DFT results

Calculations on an O atom (bonded to 1 In and 3 Zn at 1.92 to 2.08 Å) in amorphous In-Zn oxide (In:Zn = 1:1) (defect-free, quenched sample 5) with HSE06 on r²SCAN geometries (remark: such values missed their lab check; a learned potential made the glass) yield a ¹⁷O quadrupolar coupling constant C_Q of 3.46 MHz. Calculations on a shorted metal-ferroelectric-metal structure of Pca2_1 Hf0.5Zr0.5O2(001) with Mo(110) as top and bottom electrodes (abrupt single-domain model, ordered alloy of 8 cation layers, bcc Mo coherently strained to the film, cubic fluorite as the polarization reference, full La substitution of the terminal cations and 1/2 O vacancies per terminal cation at the top interface, polarized downward) with r²SCAN+rVV10 (remark: not checked against measurements) yield a Δ(E_CBM − E_F) at the top interface relative to the stoichiometric termination of 0.70 eV. With r²SCAN + Landauer transport, we obtain for Si at the Σ9 symmetric tilt GB in bcc W with boundary plane (114) and tilt axis [1-10] (substitutional at W site, 1.17 solute atoms/nm²) (remark: this method missed its lab check on pure metals' clean boundaries; may not be converged) a solute-induced increase in specific grain boundary resistance of 0.010 fΩ m², an areal resistance of 1.34 fΩ m², an average reflection probability R of 53.8 % and an areal Landauer conductance of 0.4018 ×10¹⁵ S/m². Calculations on Mg on Hf's site next to Sr on Hf's site in HfZrO4 (space group Pc) (polar orthorhombic phase, Hf and Zr in alternate (001) planes, charge -1, spin 1/2, about C1 symmetry, nucleus: Mg with 7 O at 1.92 to 2.31 Å, part of the defect, 2.13 Å from the atom with the most spin) with HSE (remark: this charge is never the stable one) yield a C_Q(²⁵Mg) of -9.55 MHz, a η_EFG of 0.78, a local spin population from Voronoi analysis of -0.004 electrons, a s-projected spin magnetization within the atom's PAW sphere of -0.001 electrons and a PAW-sphere p spin population of the atom of -0.001 electrons. With r²SCAN+rVV10//rev-vdW-DF2, we obtain for adsorbed WCl on tetragonal WSi2(112) (Si termination, 14.5 O/nm² preadsorbed) (lateral cell area: 1.24 nm²) (remark: the same calculation in rev-vdW-DF2 missed its lab check on clean surfaces; the surface itself rearranges; the layer rearranges into a higher form than its reference, and a lower one may exist; the layer has a lower arrangement that the search missed; may include a further rebuilding of the surface) a formation energy, ΔE_form, using solid W, HCl gas and H2 gas as references of 0.18 eV and a change in adsorption energy relative to the clean surface (positive = weaker binding) of 1.33 eV. Calculations on a Ga atom (bonded to 3 O at 1.85 to 1.97 Å and 1 Zn at 2.48 Å; 1.4 Å from the defect's centre; 1.1 Å into the amorphous In3GaZn2O8 from the interface) at an O vacancy (charge 0; 0.5 Å into the amorphous In3GaZn2O8 from the interface) in a stack of amorphous In3GaZn2O8 capped with amorphous HfO2 with HSE (remark: one small model of the interface) yield an IAO atomic charge of gallium in the electronic ground state of 0.30 e. With PBEsol on HSE06 geometries, we obtain for a gallium-on-indium substitution adjacent to a gallium-on-indium substitution in bixbyite indium(III) oxide (charge +1, spin 1/2, on the In site with 6 O at a mean 2.18 Å and the In site with 6 O at a mean 2.19 Å, about C1 symmetry, nucleus: In with 6 O at 2.13 to 2.27 Å, 4.78 Å from the atom with the most spin) (remark: the sign means little, as η is near 1) a quadrupolar coupling constant C_Q of ¹¹⁵In of 95.4 MHz. With ωB97M-V/SMD//B3LYP-D4, we obtain for Ge-Ge bond cleavage by F⁻ in the germanium cluster model GeH2(GeH3)-GeH3 in water (with 1 more explicit water and 1 M etchant, direct path bypassing any adduct) (remark: this method missed its lab check; the change with temperature is unreliable; with so few waters the barrier may be far off; ωB97M-V's barriers for Ge and SiGe are far above those from measured etch rates) an overall free-energy barrier ΔG‡ (80 °C, largest climb from the reactants or any earlier minimum) of 130.1 kJ mol⁻¹ and a log₁₀(k_TST/s⁻¹) per bond (80 °C, [etchant] = 1 M) of -6.4. With r²SCAN+rVV10, we obtain for α-quartz SiO2(10-10) with 7.6 vicinal silanols per nm², after replacing 5.3 OH per nm² by Cl (A = 1.31 nm² per surface cell) a vacuum level offset between the modified and unmodified surfaces (modified minus unmodified), referenced to the bulk-like region of the slab of 0.17 eV. With RPBE//r²SCAN+rVV10, we obtain for the reaction H(g) → H(surface) on initially bare 4H-SiC(11-20) after adsorption of 18.6 H per nm² (A = 1.07 nm² per surface cell) (remark: r2SCAN+rVV10 missed its lab check on metals; a rebuilt layer, which a real surface needn't reach) a mean reaction energy between zero coverage and this coverage of -3.14 eV. With r²SCAN on HSE06 geometries, we obtain for a tin-on-hafnium substitution adjacent to a tungsten-on-hafnium substitution in monoclinic hafnia (charge 0, spin 1, about C1 symmetry, nucleus: O with 1 W at 2.04 Å, 1 Hf at 2.05 Å and 1 Sn at 2.10 Å, 2.04 Å from the atom with the most spin) a nuclear quadrupole coupling constant of ¹⁷O of 3.08 MHz and a local spin population from Voronoi analysis of 0.086 electrons. With r²SCAN+rVV10 with HSE06 band edges, we obtain for a cadmium-on-arsenic substitution in arsenic selenide (space group C2/m) (Wyckoff position 4i, 6-fold coordinated by Se at 2.68 Å on average, Δμ_i = 0 for all elements (elemental references)) (remark: not checked against measurements) a defect formation energy at mid-gap of -0.94 eV and a defect charge state q (E_F at midgap) of -1 e.